Simulation summary

Task: estimate the MEAM (force field) result for Fe3Co (Immm, orthorhombic) (+3% biaxial strain in the (010) plane).
Answer: strain energy Es 22.44 meV per atom and mean in-plane stress (negative in compression) 9.628 GPa

Q: What does GGA-PBEsol give for Fe6Co2Pt3Ni (Amm2, orthorhombic) (+1.5% biaxial strain in the (100) plane) (remark: doubtful)?
A: The strain energy Es is 2.787 meV per atom.

Q: What does MACE-MPA-0 (machine-learned potential) give for Ni6CuGe (P-6m2, hexagonal) (+3% uniaxial strain along [1-100], other dimensions held)?
A: The strain energy Es is 7.798 meV per atom and the uniaxial stress σ (positive in tension) is 7.190 GPa.

Q: What does PET-OMat-S+D3(BJ) (machine-learned potential) give for RuO4 (C2/c, monoclinic) (-1% biaxial strain in the (001) plane)?
A: The strain energy Es is 0.287 meV per atom and the mean in-plane stress (negative in compression) is -0.320 GPa.